## ZrTiPd (P4/nmm)
EAM (force field) results
remark: doubtful: it relaxed to a cell whose proportions differ from the given one's by over 8%; without LO-TO splitting
top zone-centre optical mode: 237 1/cm